First-principles data

Calculations on TaMnSi₂ (space group Immm, orthorhombic) with r2SCAN yield a calculated VBM–CBM gap of 0.00 eV.
Calculations on KPbCrF6 (space group P-31c) with HSE06 yield a calculated VBM–CBM gap of 5.08 eV.
With HSE06, we obtain for Rb₂ZnTiS₄ (space group Fddd, orthorhombic) a calculated VBM–CBM gap of 3.46 eV.
With r2SCAN, we obtain for Cu2PtAl (space group I-4m2) a calculated VBM–CBM gap of 0.00 eV.
Calculations on TiNb₁₁ (space group Cmmm, orthorhombic) with r2SCAN yield a calculated VBM–CBM gap of 0.00 eV.
With r2SCAN, we obtain for Sc₂Se (space group P6₃/mmc, hexagonal) a calculated VBM–CBM gap of 0.00 eV.
With r2SCAN, we obtain for Mg3InSn2 (space group C2/c) a calculated VBM–CBM gap of 0.00 eV.
Calculations on Cs₂WBr₄F₂ (space group I4/mmm, tetragonal) with HSE06 yield a calculated VBM–CBM gap of 1.79 eV.
With HSE06, we obtain for MgS₂O₆·6H₂O (space group P1̄, triclinic) a calculated VBM–CBM gap of 7.30 eV.
Calculations on Ca(IO₃)₂·H₂O (space group P2₁/c, monoclinic) with HSE06 yield a calculated VBM–CBM gap of 5.11 eV.
Calculations on CaPtZn (space group P6̄2m, hexagonal) with r2SCAN yield a calculated VBM–CBM gap of 0.00 eV.
With HSE06, we obtain for C₂₀H₂₈N₆O₆ (space group P1̄, triclinic) a calculated VBM–CBM gap of 4.11 eV.